Relaxed structures from a DFT study of the reaction O-H* + AlMe2Cl → O-AlMeCl* + CH4 (first ligand exchange) on amorphous HfO2 with 6.7 OH per nm²

They can include metastable forms, forms that only their symmetry keeps from distorting, and reference structures, such as a clean host or a free molecule. Many lattices were held, and may come from another functional. Learned potentials proposed many of the starting structures, and made any amorphous part.

A slab (1 Al, 2 C, 1 Cl, 20 H, 28 Hf and 63 O atoms), relaxed in r2SCAN+rVV10 with the first 49 atoms held:
115
Lattice="11.0452 0 0 -0.3012 10.8186 0 0 0 30" pbc="T T F"
H 3.936 6.808 6
O 4.146 7.474 6.655
H 0.503 1.544 7.021
H 2.618 3.776 7.006
O 1.034 0.885 7.479
O 1.971 3.436 7.627
H 6.892 8.544 7.691
O 1.544 9.102 7.87
O 9.528 8.735 8.066
Hf 3.057 7.979 8.209
H 4.377 10.627 8.22
O 2.018 6.307 8.3
O 4.565 9.685 8.312
O 6.901 8.256 8.61
Hf -0.088 9.996 8.558
O 10.165 4.413 8.75
Hf 2.333 1.742 8.914
O 4.261 1.958 8.916
Hf 1.026 4.792 8.981
H 6.879 6.044 8.958
O 9.872 0.572 9.287
O 6.962 5.309 9.578
O 7.57 2.533 9.751
Hf 8.725 8.243 9.782
O 1.72 0.124 9.932
Hf 5.617 9.168 10.042
O 1.548 3.061 10.13
Hf 8.717 4.309 10.109
O 3.958 7.954 10.117
Hf 5.618 2.347 10.356
O 9.403 6.454 10.39
O 10.53 9.066 10.431
O 5.564 0.263 10.567
Hf 8.797 1.012 10.78
O 7.66 9.826 10.836
O 0.983 5.385 10.872
O 5.046 4.194 10.951
O 6.887 7.56 10.973
O 9.74 2.813 11.216
Hf 6.206 5.764 11.69
O 1.466 8.172 11.661
Hf 0.732 10.249 11.7
Hf -0.152 6.857 11.828
Hf 0.517 3.438 11.92
O 7.726 4.499 11.956
O 4.279 2.08 12.061
O 6.846 1.814 12.203
Hf 3.387 7.977 12.179
O 5.192 9.052 12.168
O 9.97 0.181 12.261
O 1.004 1.494 12.36
O 4.18 6.135 12.355
Hf 5.153 0.307 12.644
O 10.282 5.044 12.6
O 2.784 10.185 12.572
Hf 7.379 8.695 12.747
Hf 4.037 3.948 12.804
O 9.412 8.108 12.81
O 2.06 4.082 13.145
O 6.776 6.884 13.453
O 6.699 10.467 13.486
Hf 7.447 3.165 13.594
O 5.798 4.366 13.603
O 0.439 9.916 13.735
O 0.407 6.857 13.922
Hf 10.765 1.066 13.996
O -0.05 3.153 14.185
O 8.837 1.768 14.307
O 3.01 8.101 14.255
O 4.466 0.087 14.552
O 3.842 2.761 14.628
Hf 10.27 5.145 14.588
Hf 10.151 8.622 14.75
O 8.297 4.728 14.84
Hf 2.255 10.089 14.757
O 7.903 8.742 14.874
O 6.481 1.918 14.998
H 5.639 5.113 14.959
O 1.533 1.219 15.088
Hf 1.893 3.32 15.064
Hf 7.839 0.191 15.153
O 3.242 5.19 15.265
Hf 7.503 6.667 15.354
Hf 1.917 6.818 15.387
O 9.569 10.529 15.382
O 9.53 6.845 15.617
O 0.799 4.987 15.83
Hf 4.74 1.556 15.945
O 5.78 5.571 15.857
O 0.984 8.632 15.857
O 6.441 0.14 16.721
O 3.095 10.804 16.694
O 2.894 3.112 16.975
Hf 4.185 4.957 17.034
O 5.372 3.171 17.245
H 6.322 3.34 17.233
O 2.91 6.698 17.235
H 5.903 10.133 17.162
O 7.133 7.345 17.259
H 2.761 0.083 17.411
H 7.843 7.774 17.744
H 2.473 2.948 17.827
H 2.864 7.256 18.021
H 6.098 6.566 18.054
O 5.362 5.981 18.44
H 4.022 8.642 19.338
Cl 3.152 4.564 19.565
H 2.573 7.849 19.976
Al 4.643 6.233 20.068
C 3.66 7.945 20.107
H 3.791 8.46 21.066
H 6.244 4.729 21.407
C 5.78 5.709 21.557
H 6.592 6.429 21.715
H 5.222 5.662 22.498

A slab (1 Al, 2 C, 1 Cl, 20 H, 28 Hf and 63 O atoms), relaxed in r2SCAN+rVV10 with the first 49 atoms held:
115
Lattice="11.0452 0 0 -0.3012 10.8186 0 0 0 30" pbc="T T F"
H 3.936 6.808 6
O 4.146 7.474 6.655
H 0.503 1.544 7.021
H 2.618 3.776 7.006
O 1.034 0.885 7.479
O 1.971 3.436 7.627
H 6.892 8.544 7.691
O 1.544 9.102 7.87
O 9.528 8.735 8.066
Hf 3.057 7.979 8.209
H 4.377 10.627 8.22
O 2.018 6.307 8.3
O 4.565 9.685 8.312
O 6.901 8.256 8.61
Hf -0.088 9.996 8.558
O 10.165 4.413 8.75
Hf 2.333 1.742 8.914
O 4.261 1.958 8.916
Hf 1.026 4.792 8.981
H 6.879 6.044 8.958
O 9.872 0.572 9.287
O 6.962 5.309 9.578
O 7.57 2.533 9.751
Hf 8.725 8.243 9.782
O 1.72 0.124 9.932
Hf 5.617 9.168 10.042
O 1.548 3.061 10.13
Hf 8.717 4.309 10.109
O 3.958 7.954 10.117
Hf 5.618 2.347 10.356
O 9.403 6.454 10.39
O 10.53 9.066 10.431
O 5.564 0.263 10.567
Hf 8.797 1.012 10.78
O 7.66 9.826 10.836
O 0.983 5.385 10.872
O 5.046 4.194 10.951
O 6.887 7.56 10.973
O 9.74 2.813 11.216
Hf 6.206 5.764 11.69
O 1.466 8.172 11.661
Hf 0.732 10.249 11.7
Hf -0.152 6.857 11.828
Hf 0.517 3.438 11.92
O 7.726 4.499 11.956
O 4.279 2.08 12.061
O 6.846 1.814 12.203
Hf 3.387 7.977 12.179
O 5.192 9.052 12.168
O 9.971 0.167 12.254
O 0.998 1.481 12.348
O 4.19 6.128 12.336
Hf 5.152 0.301 12.633
O 10.285 5.04 12.584
O 2.795 10.189 12.562
Hf 7.384 8.689 12.744
Hf 4.041 3.978 12.825
O 9.407 8.109 12.808
O 2.071 3.967 13.115
O 6.781 6.874 13.449
O 6.714 10.464 13.475
Hf 7.496 3.153 13.575
O 5.823 4.318 13.608
O 0.456 9.915 13.728
O 0.393 6.872 13.913
Hf 10.782 1.059 13.981
O -0.064 3.157 14.18
O 8.861 1.744 14.273
O 3.027 8.125 14.257
O 4.497 0.061 14.548
Hf 10.285 5.169 14.569
Hf 10.184 8.604 14.748
O 3.867 2.779 14.842
O 8.315 4.736 14.809
Hf 2.269 10.077 14.751
H 5.757 5.024 14.864
O 3.265 5.21 14.947
O 7.901 8.734 14.89
O 6.555 1.906 15.037
Hf 7.885 0.161 15.135
O 1.535 1.225 15.085
Hf 1.872 3.304 15.067
Hf 7.516 6.657 15.347
Hf 1.967 6.809 15.437
O 9.597 10.517 15.375
O 9.536 6.845 15.637
O 0.809 5.009 15.799
O 5.837 5.502 15.782
O 0.997 8.646 15.849
Hf 4.857 1.472 15.967
O 3.389 0.023 16.701
O 6.508 0.059 16.733
Hf 4.123 4.952 16.762
O 2.564 3.485 17.098
H 5.984 10.021 17.117
O 2.937 6.49 17.157
H 2.708 0.263 17.339
O 7.08 7.235 17.294
O 5.136 3.058 17.389
H 6.033 3.206 17.706
H 1.884 3.881 17.66
H 7.785 7.648 17.801
H 6.049 6.414 18.038
O 5.26 5.867 18.41
H 3.308 7.752 18.617
H 2.214 8.999 18.892
C 3.09 8.548 19.363
H 3.894 9.277 19.439
Al 4.426 6.445 19.819
Cl 2.871 5.091 20.295
H 2.79 8.196 20.352
H 6.05 8.174 20.763
C 5.461 7.35 21.177
H 6.169 6.648 21.633
H 4.844 7.757 21.982

A slab (1 Al, 2 C, 1 Cl, 20 H, 28 Hf and 63 O atoms), relaxed in r2SCAN+rVV10 with the first 49 atoms held:
115
Lattice="11.0452 0 0 -0.3012 10.8186 0 0 0 30" pbc="T T F"
H 3.936 6.808 6
O 4.146 7.474 6.655
H 0.503 1.544 7.021
H 2.618 3.776 7.006
O 1.034 0.885 7.479
O 1.971 3.436 7.627
H 6.892 8.544 7.691
O 1.544 9.102 7.87
O 9.528 8.735 8.066
Hf 3.057 7.979 8.209
H 4.377 10.627 8.22
O 2.018 6.307 8.3
O 4.565 9.685 8.312
O 6.901 8.256 8.61
Hf -0.088 9.996 8.558
O 10.165 4.413 8.75
Hf 2.333 1.742 8.914
O 4.261 1.958 8.916
Hf 1.026 4.792 8.981
H 6.879 6.044 8.958
O 9.872 0.572 9.287
O 6.962 5.309 9.578
O 7.57 2.533 9.751
Hf 8.725 8.243 9.782
O 1.72 0.124 9.932
Hf 5.617 9.168 10.042
O 1.548 3.061 10.13
Hf 8.717 4.309 10.109
O 3.958 7.954 10.117
Hf 5.618 2.347 10.356
O 9.403 6.454 10.39
O 10.53 9.066 10.431
O 5.564 0.263 10.567
Hf 8.797 1.012 10.78
O 7.66 9.826 10.836
O 0.983 5.385 10.872
O 5.046 4.194 10.951
O 6.887 7.56 10.973
O 9.74 2.813 11.216
Hf 6.206 5.764 11.69
O 1.466 8.172 11.661
Hf 0.732 10.249 11.7
Hf -0.152 6.857 11.828
Hf 0.517 3.438 11.92
O 7.726 4.499 11.956
O 4.279 2.08 12.061
O 6.846 1.814 12.203
Hf 3.387 7.977 12.179
O 5.192 9.052 12.168
O 9.957 0.16 12.261
O 0.978 1.471 12.335
O 4.177 6.116 12.322
Hf 5.157 0.303 12.631
O 10.294 5.036 12.583
O 2.799 10.178 12.554
Hf 4.024 4.008 12.781
O 9.403 8.096 12.808
Hf 7.378 8.682 12.752
O 2.083 3.853 13.141
O 6.756 6.871 13.456
O 6.696 10.451 13.494
Hf 7.491 3.131 13.595
O 5.796 4.27 13.589
O 0.455 9.911 13.728
O 0.4 6.87 13.907
Hf 10.787 1.055 13.981
O -0.078 3.153 14.209
O 8.861 1.726 14.267
O 3.033 8.124 14.252
O 4.442 0.171 14.526
Hf 10.263 5.161 14.569
O 8.3 4.719 14.801
H 5.774 4.977 14.812
Hf 10.179 8.595 14.75
Hf 2.266 10.086 14.752
O 3.215 5.212 14.901
O 7.907 8.73 14.89
Hf 7.903 0.142 15.145
O 1.566 1.228 15.061
O 6.561 1.874 15.06
Hf 1.847 3.308 15.133
O 3.91 2.896 15.197
Hf 7.497 6.647 15.372
Hf 1.956 6.804 15.41
O 9.613 10.509 15.378
O 9.52 6.835 15.624
O 5.841 5.428 15.745
O 0.783 5.038 15.795
O 0.995 8.629 15.846
Hf 4.916 1.385 16.07
Hf 4.167 4.72 16.655
O 3.139 10.724 16.684
O 6.548 0.001 16.754
O 2.972 6.445 17.143
O 2.413 3.562 17.18
H 6.066 9.984 17.204
O 7.007 7.182 17.277
O 5.101 2.929 17.505
H 2.591 10.704 17.477
H 1.788 4.07 17.717
H 7.651 7.639 17.826
H 0.431 10.28 17.846
H 1.189 1.174 18.09
H 5.858 6.177 18.107
H 5.559 3.052 18.341
H 4.434 9.154 18.301
O 5.039 5.679 18.377
C 0.711 0.303 18.541
H 10.718 0.549 18.768
Al 3.643 6.786 18.766
C 4.122 8.617 19.204
H 1.22 0.039 19.47
H 3.285 9.178 19.637
H 4.942 8.663 19.928
Cl 2.396 5.687 20.124

A slab (1 Al, 2 C, 1 Cl, 20 H, 28 Hf and 63 O atoms), relaxed in r2SCAN+rVV10 with the first 49 atoms held:
115
Lattice="11.0452 0 0 -0.3012 10.8186 0 0 0 30" pbc="T T F"
H 3.936 6.808 6
O 4.147 7.473 6.655
H 0.503 1.544 7.021
H 2.618 3.776 7.005
O 1.034 0.885 7.479
O 1.971 3.436 7.627
H 6.892 8.544 7.691
O 1.544 9.102 7.87
O 9.528 8.735 8.066
Hf 3.057 7.979 8.209
H 4.377 10.627 8.22
O 2.018 6.307 8.3
O 4.565 9.685 8.312
O 6.901 8.257 8.61
Hf -0.088 9.996 8.559
O 10.165 4.413 8.75
Hf 2.333 1.742 8.914
O 4.261 1.958 8.916
Hf 1.026 4.792 8.981
H 6.879 6.044 8.958
O 9.872 0.572 9.287
O 6.962 5.309 9.578
O 7.571 2.533 9.751
Hf 8.725 8.243 9.782
O 1.72 0.124 9.932
Hf 5.617 9.168 10.042
O 1.548 3.061 10.13
Hf 8.717 4.309 10.109
O 3.958 7.954 10.117
Hf 5.618 2.347 10.356
O 9.403 6.454 10.389
O 10.53 9.066 10.431
O 5.564 0.263 10.567
Hf 8.797 1.012 10.78
O 7.66 9.826 10.836
O 0.983 5.385 10.872
O 5.046 4.194 10.951
O 6.887 7.56 10.973
O 9.74 2.813 11.216
Hf 6.206 5.764 11.69
O 1.466 8.172 11.661
Hf 0.733 10.249 11.7
Hf -0.152 6.857 11.828
Hf 0.517 3.438 11.92
O 7.726 4.499 11.956
O 4.279 2.079 12.061
O 6.846 1.814 12.203
Hf 3.387 7.977 12.179
O 5.192 9.052 12.168
O 9.973 0.181 12.259
O 1.006 1.494 12.357
O 4.18 6.135 12.352
Hf 5.152 0.306 12.642
O 10.282 5.045 12.598
O 2.786 10.186 12.57
Hf 7.38 8.696 12.746
Hf 4.038 3.948 12.804
O 9.413 8.11 12.807
O 2.061 4.082 13.144
O 6.777 6.885 13.452
O 6.7 10.468 13.484
Hf 7.449 3.165 13.592
O 5.799 4.366 13.602
O 0.441 9.917 13.734
O 0.405 6.859 13.921
Hf 10.767 1.066 13.993
O -0.049 3.154 14.181
O 8.838 1.768 14.3
O 3.009 8.103 14.254
O 4.467 0.089 14.55
O 3.844 2.763 14.635
Hf 10.269 5.147 14.586
Hf 10.151 8.623 14.748
O 8.297 4.729 14.839
Hf 2.255 10.091 14.757
O 7.906 8.745 14.871
O 6.487 1.92 15.003
H 5.64 5.109 14.962
O 1.534 1.221 15.086
Hf 1.893 3.321 15.065
Hf 7.842 0.191 15.15
O 3.244 5.195 15.26
Hf 7.501 6.669 15.353
Hf 1.916 6.818 15.384
O 9.572 10.531 15.38
O 9.528 6.846 15.615
O 0.798 4.989 15.826
Hf 4.747 1.554 15.945
O 5.782 5.566 15.859
O 0.984 8.633 15.857
O 6.443 0.134 16.717
O 3.096 10.807 16.693
O 2.878 3.132 16.983
Hf 4.181 4.961 17.034
H 6.311 3.341 17.247
O 2.896 6.692 17.237
O 7.121 7.365 17.249
H 5.905 10.127 17.157
O 5.362 3.17 17.252
H 2.766 0.082 17.414
H 7.825 7.806 17.731
H 2.452 2.975 17.834
H 6.085 6.585 18.047
H 2.849 7.25 18.023
O 5.35 6 18.434
H 3.901 8.648 19.256
Cl 3.157 4.577 19.584
H 2.518 7.835 20.007
Al 4.625 6.275 20.057
C 3.607 7.969 20.069
H 3.779 8.523 20.999
H 6.166 4.772 21.463
C 5.776 5.792 21.549
H 6.642 6.461 21.622
H 5.251 5.859 22.508

A slab (1 Al, 2 C, 1 Cl, 20 H, 28 Hf and 63 O atoms), relaxed in r2SCAN+rVV10 with the first 49 atoms held:
115
Lattice="11.0452 0 0 -0.3012 10.8186 0 0 0 30" pbc="T T F"
H 3.936 6.808 6
O 4.147 7.473 6.655
H 0.503 1.544 7.021
H 2.618 3.776 7.005
O 1.034 0.885 7.479
O 1.971 3.436 7.627
H 6.892 8.544 7.691
O 1.544 9.102 7.87
O 9.528 8.735 8.066
Hf 3.057 7.979 8.209
H 4.377 10.627 8.22
O 2.018 6.307 8.3
O 4.565 9.685 8.312
O 6.901 8.257 8.61
Hf -0.088 9.996 8.559
O 10.165 4.413 8.75
Hf 2.333 1.742 8.914
O 4.261 1.958 8.916
Hf 1.026 4.792 8.981
H 6.879 6.044 8.958
O 9.872 0.572 9.287
O 6.962 5.309 9.578
O 7.571 2.533 9.751
Hf 8.725 8.243 9.782
O 1.72 0.124 9.932
Hf 5.617 9.168 10.042
O 1.548 3.061 10.13
Hf 8.717 4.309 10.109
O 3.958 7.954 10.117
Hf 5.618 2.347 10.356
O 9.403 6.454 10.389
O 10.53 9.066 10.431
O 5.564 0.263 10.567
Hf 8.797 1.012 10.78
O 7.66 9.826 10.836
O 0.983 5.385 10.872
O 5.046 4.194 10.951
O 6.887 7.56 10.973
O 9.74 2.813 11.216
Hf 6.206 5.764 11.69
O 1.466 8.172 11.661
Hf 0.733 10.249 11.7
Hf -0.152 6.857 11.828
Hf 0.517 3.438 11.92
O 7.726 4.499 11.956
O 4.279 2.079 12.061
O 6.846 1.814 12.203
Hf 3.387 7.977 12.179
O 5.192 9.052 12.168
O 9.961 0.164 12.26
O 0.98 1.475 12.338
O 4.171 6.113 12.326
O 2.801 10.177 12.548
Hf 5.146 0.298 12.632
O 10.293 5.034 12.582
Hf 4.022 4.005 12.77
O 9.404 8.099 12.806
Hf 7.374 8.684 12.753
O 2.082 3.871 13.156
O 6.752 6.87 13.452
O 6.684 10.449 13.505
Hf 7.478 3.123 13.602
O 5.783 4.26 13.591
O 0.454 9.912 13.73
O 0.405 6.864 13.895
Hf 10.789 1.06 13.986
O -0.072 3.152 14.221
O 3.033 8.127 14.241
O 8.856 1.722 14.267
O 4.416 0.212 14.521
Hf 10.258 5.148 14.567
Hf 10.171 8.6 14.748
O 8.295 4.714 14.799
H 5.735 4.985 14.827
Hf 2.259 10.1 14.763
O 7.908 8.726 14.886
O 3.21 5.209 14.968
O 1.573 1.228 15.066
O 6.564 1.872 15.088
Hf 7.896 0.138 15.155
Hf 1.865 3.326 15.157
O 3.906 2.895 15.255
Hf 7.497 6.637 15.366
Hf 1.941 6.81 15.361
O 9.609 10.509 15.378
O 9.521 6.831 15.606
O 0.775 5.05 15.802
O 5.824 5.43 15.751
O 0.998 8.624 15.839
Hf 4.916 1.372 16.097
Hf 4.184 4.732 16.747
O 3.165 10.674 16.691
O 6.232 10.791 16.756
O 2.985 6.482 17.133
O 2.404 3.604 17.218
H 6.02 9.966 17.216
O 7.048 7.16 17.271
H 2.768 10.454 17.541
O 5.083 2.905 17.552
H 1.749 4.111 17.715
H 3.212 7.13 17.836
H 7.652 7.624 17.857
H 5.981 6.159 18.018
H 5.65 3.042 18.317
O 5.242 5.578 18.368
Cl 4.109 8.344 19.287
H 2.09 5.637 19.665
H 3.028 4.182 20.025
Al 4.603 6.244 19.952
C 2.93 5.252 20.255
H 6.935 6.821 20.884
H 2.616 5.306 21.304
C 6.043 6.312 21.267
H 6.359 5.312 21.587
H 5.742 6.85 22.173

A slab (1 Al, 2 C, 1 Cl, 20 H, 28 Hf and 63 O atoms), relaxed in r2SCAN+rVV10 with the first 49 atoms held:
115
Lattice="11.0452 0 0 -0.3012 10.8186 0 0 0 30" pbc="T T F"
H 3.936 6.808 6
O 4.147 7.473 6.655
H 0.503 1.544 7.021
H 2.618 3.776 7.005
O 1.034 0.885 7.479
O 1.971 3.436 7.627
H 6.892 8.544 7.691
O 1.544 9.102 7.87
O 9.528 8.735 8.066
Hf 3.057 7.979 8.209
H 4.377 10.627 8.22
O 2.018 6.307 8.3
O 4.565 9.685 8.312
O 6.901 8.257 8.61
Hf -0.088 9.996 8.559
O 10.165 4.413 8.75
Hf 2.333 1.742 8.914
O 4.261 1.958 8.916
Hf 1.026 4.792 8.981
H 6.879 6.044 8.958
O 9.872 0.572 9.287
O 6.962 5.309 9.578
O 7.571 2.533 9.751
Hf 8.725 8.243 9.782
O 1.72 0.124 9.932
Hf 5.617 9.168 10.042
O 1.548 3.061 10.13
Hf 8.717 4.309 10.109
O 3.958 7.954 10.117
Hf 5.618 2.347 10.356
O 9.403 6.454 10.389
O 10.53 9.066 10.431
O 5.564 0.263 10.567
Hf 8.797 1.012 10.78
O 7.66 9.826 10.836
O 0.983 5.385 10.872
O 5.046 4.194 10.951
O 6.887 7.56 10.973
O 9.74 2.813 11.216
Hf 6.206 5.764 11.69
O 1.466 8.172 11.661
Hf 0.733 10.249 11.7
Hf -0.152 6.857 11.828
Hf 0.517 3.438 11.92
O 7.726 4.499 11.956
O 4.279 2.079 12.061
O 6.846 1.814 12.203
Hf 3.387 7.977 12.179
O 5.192 9.052 12.168
O 9.963 0.163 12.259
O 0.982 1.475 12.337
O 4.173 6.114 12.322
O 2.799 10.178 12.549
Hf 5.15 0.299 12.631
O 10.294 5.037 12.585
Hf 7.378 8.685 12.75
Hf 4.023 4.005 12.774
O 9.407 8.097 12.806
O 2.081 3.875 13.151
O 6.755 6.874 13.456
O 6.693 10.453 13.492
Hf 7.482 3.13 13.599
O 5.789 4.271 13.582
O 0.454 9.911 13.729
O 0.403 6.866 13.907
Hf 10.79 1.06 13.983
O -0.072 3.154 14.215
O 3.028 8.122 14.244
O 8.86 1.728 14.26
O 4.433 0.166 14.527
Hf 10.252 5.153 14.57
O 8.291 4.72 14.801
H 5.742 4.995 14.811
Hf 10.171 8.599 14.75
Hf 2.259 10.089 14.758
O 7.913 8.736 14.878
O 3.215 5.217 14.955
Hf 7.902 0.143 15.141
O 1.572 1.23 15.064
O 6.563 1.876 15.074
Hf 1.86 3.322 15.146
O 3.912 2.894 15.214
Hf 7.485 6.653 15.373
Hf 1.94 6.805 15.378
O 9.614 10.513 15.377
O 9.51 6.835 15.618
O 5.824 5.432 15.741
O 0.772 5.043 15.802
O 0.997 8.624 15.844
Hf 4.915 1.371 16.077
Hf 4.191 4.703 16.721
O 3.135 10.703 16.696
O 6.227 10.774 16.725
O 2.983 6.439 17.141
H 6.042 9.915 17.128
O 2.397 3.588 17.208
O 6.951 7.255 17.243
O 5.046 2.864 17.545
H 2.587 10.688 17.487
H 1.735 4.117 17.673
H 7.578 7.655 17.854
H 5.871 6.213 18.041
H 2.901 6.691 18.087
O 5.227 5.518 18.355
H 5.35 2.942 18.459
H 4.041 3.073 20.177
Al 4.898 5.537 20.157
Cl 2.822 6.346 20.176
H 6.054 7.804 20.511
H 5.777 3.115 20.57
C 4.821 3.645 20.696
H 7.201 6.493 20.807
C 6.158 6.803 20.949
H 4.583 3.557 21.763
H 6.014 6.923 22.028

A slab (1 Al, 2 C, 1 Cl, 20 H, 28 Hf and 63 O atoms), relaxed in r2SCAN+rVV10 with the first 49 atoms held:
115
Lattice="11.0452 0 0 -0.3012 10.8186 0 0 0 30" pbc="T T F"
H 3.936 6.808 6
O 4.146 7.474 6.655
H 0.503 1.544 7.021
H 2.618 3.776 7.006
O 1.034 0.885 7.479
O 1.971 3.436 7.627
H 6.892 8.544 7.691
O 1.544 9.102 7.87
O 9.528 8.735 8.066
Hf 3.057 7.979 8.209
H 4.377 10.627 8.22
O 2.018 6.307 8.3
O 4.565 9.685 8.312
O 6.901 8.256 8.61
Hf -0.088 9.996 8.558
O 10.165 4.413 8.75
Hf 2.333 1.742 8.914
O 4.261 1.958 8.916
Hf 1.026 4.792 8.981
H 6.879 6.044 8.958
O 9.872 0.572 9.287
O 6.962 5.309 9.578
O 7.57 2.533 9.751
Hf 8.725 8.243 9.782
O 1.72 0.124 9.932
Hf 5.617 9.168 10.042
O 1.548 3.061 10.13
Hf 8.717 4.309 10.109
O 3.958 7.954 10.117
Hf 5.618 2.347 10.356
O 9.403 6.454 10.39
O 10.53 9.066 10.431
O 5.564 0.263 10.567
Hf 8.797 1.012 10.78
O 7.66 9.826 10.836
O 0.983 5.385 10.872
O 5.046 4.194 10.951
O 6.887 7.56 10.973
O 9.74 2.813 11.216
Hf 6.206 5.764 11.69
O 1.466 8.172 11.661
Hf 0.732 10.249 11.7
Hf -0.152 6.857 11.828
Hf 0.517 3.438 11.92
O 7.726 4.499 11.956
O 4.279 2.08 12.061
O 6.846 1.814 12.203
Hf 3.387 7.977 12.179
O 5.192 9.052 12.168
O 9.961 0.175 12.256
O 0.986 1.48 12.338
O 4.174 6.117 12.332
O 2.793 10.182 12.548
Hf 5.168 0.303 12.639
O 10.288 5.04 12.579
Hf 4.027 3.991 12.778
O 9.401 8.107 12.826
Hf 7.379 8.676 12.76
O 2.079 3.912 13.15
O 6.774 6.857 13.453
O 6.707 10.445 13.504
Hf 7.477 3.13 13.593
O 5.792 4.291 13.581
O 0.445 9.911 13.728
O 0.41 6.861 13.9
Hf 10.779 1.066 13.98
O -0.071 3.16 14.202
O 3.015 8.126 14.244
O 8.852 1.743 14.297
O 4.437 0.136 14.524
Hf 10.261 5.15 14.565
O 8.293 4.726 14.8
H 5.716 5.021 14.806
Hf 10.165 8.611 14.772
Hf 2.25 10.1 14.751
O 7.873 8.705 14.936
O 6.517 1.874 14.994
O 3.188 5.24 15.005
O 1.557 1.237 15.06
Hf 1.864 3.332 15.138
Hf 7.882 0.151 15.172
O 3.895 2.896 15.15
O 9.593 10.514 15.346
Hf 7.512 6.623 15.366
Hf 1.923 6.819 15.367
O 9.531 6.828 15.604
O 5.807 5.463 15.735
O 0.763 5.043 15.819
O 0.984 8.638 15.852
Hf 4.896 1.387 16.048
O 3.106 10.742 16.683
O 6.524 0.097 16.757
Hf 4.191 4.75 16.764
O 2.412 3.593 17.205
O 2.969 6.518 17.177
O 7.193 6.875 17.412
H 6.058 10.204 17.413
O 5.093 2.912 17.484
H 2.553 10.75 17.47
H 1.72 4.11 17.636
H 6.468 6.258 17.725
H 8.542 10.153 17.847
H 3.198 7.151 17.865
H 9.741 8.862 17.92
H 5.589 3.041 18.298
O 5.142 5.439 18.413
C 8.874 9.293 18.44
Al 7.515 7.943 18.864
H 4.916 6.159 19.011
Cl 5.455 8.864 18.975
H 9.265 9.714 19.375
H 8.705 6.25 20.38
C 7.76 6.806 20.434
H 6.965 6.062 20.555
H 7.793 7.391 21.36

A slab (1 Al, 1 C, 1 Cl, 16 H, 28 Hf and 63 O atoms), relaxed in r2SCAN+rVV10 with the first 49 atoms held:
110
Lattice="11.0452 0 0 -0.3012 10.8186 0 0 0 30" pbc="T T F"
H 3.936 6.808 6
O 4.147 7.473 6.655
H 0.503 1.544 7.021
H 2.618 3.776 7.005
O 1.034 0.885 7.479
O 1.971 3.436 7.627
H 6.892 8.544 7.691
O 1.544 9.102 7.87
O 9.528 8.735 8.066
Hf 3.057 7.979 8.209
H 4.377 10.627 8.22
O 2.018 6.307 8.3
O 4.565 9.685 8.312
O 6.901 8.257 8.61
Hf -0.088 9.996 8.559
O 10.165 4.413 8.75
Hf 2.333 1.742 8.914
O 4.261 1.958 8.916
Hf 1.026 4.792 8.981
H 6.879 6.044 8.958
O 9.872 0.572 9.287
O 6.962 5.309 9.578
O 7.571 2.533 9.751
Hf 8.725 8.243 9.782
O 1.72 0.124 9.932
Hf 5.617 9.168 10.042
O 1.548 3.061 10.13
Hf 8.717 4.309 10.109
O 3.958 7.954 10.117
Hf 5.618 2.347 10.356
O 9.403 6.454 10.389
O 10.53 9.066 10.431
O 5.564 0.263 10.567
Hf 8.797 1.012 10.78
O 7.66 9.826 10.836
O 0.983 5.385 10.872
O 5.046 4.194 10.951
O 6.887 7.56 10.973
O 9.74 2.813 11.216
Hf 6.206 5.764 11.69
O 1.466 8.172 11.661
Hf 0.733 10.249 11.7
Hf -0.152 6.857 11.828
Hf 0.517 3.438 11.92
O 7.726 4.499 11.956
O 4.279 2.079 12.061
O 6.846 1.814 12.203
Hf 3.387 7.977 12.179
O 5.192 9.052 12.168
O 9.959 0.176 12.262
O 0.988 1.484 12.344
O 4.185 6.123 12.345
O 2.787 10.188 12.548
Hf 5.159 0.301 12.635
O 10.285 5.042 12.583
Hf 7.385 8.69 12.746
Hf 4.039 3.972 12.819
O 9.405 8.106 12.819
O 2.075 3.97 13.142
O 6.788 6.865 13.442
O 6.716 10.457 13.482
Hf 7.477 3.141 13.582
O 5.811 4.325 13.605
O 0.442 9.918 13.728
O 0.403 6.864 13.908
Hf 10.782 1.07 13.988
O -0.058 3.167 14.198
O 3.011 8.124 14.244
O 8.858 1.756 14.301
O 4.471 0.065 14.531
Hf 10.274 5.155 14.569
O 8.3 4.741 14.801
Hf 10.173 8.614 14.759
Hf 2.25 10.092 14.758
O 3.879 2.82 14.945
H 5.688 5.092 14.864
O 7.879 8.715 14.913
O 6.524 1.882 14.984
O 1.545 1.238 15.068
Hf 1.886 3.336 15.119
O 3.222 5.244 15.051
Hf 7.876 0.162 15.152
Hf 7.511 6.625 15.325
Hf 1.937 6.806 15.375
O 9.588 10.514 15.375
O 9.53 6.841 15.628
O 0.773 5.035 15.822
O 5.807 5.542 15.781
O 0.983 8.645 15.845
Hf 4.87 1.417 15.985
O 6.519 0.098 16.743
O 3.087 10.799 16.671
Hf 4.206 4.85 16.89
O 2.475 3.56 17.181
O 2.873 6.539 17.225
H 5.976 10.148 17.295
O 5.088 2.943 17.428
O 7.318 7.077 17.415
H 2.829 0.015 17.452
H 1.76 4.031 17.629
H 8.163 7.421 17.731
H 3.153 7.182 17.893
H 5.672 3.024 18.188
O 5.093 5.578 18.445
Cl 4.91 8.721 18.64
Al 6.141 6.887 18.825
C 7.214 6.871 20.45
H 7.866 5.992 20.51
H 7.854 7.755 20.546
H 6.578 6.854 21.341
